Computed values

- decomposition of surface-bound CH3OH to surface-bound CH2OH and hydrogen adatom on Ru(10-15): rev-vdW-DF2 (remark: not checked against measurements) ΔEr (each adsorbed species calculated separately) -0.44 eV
- decomposition of surface-bound MoOBr to surface-bound MoBr and oxygen adatom on Mo(321): optB88-vdW//rev-vdW-DF2 (remark: this method puts whole depositions too far uphill) ΔEr (each adsorbed species calculated separately) -0.14 eV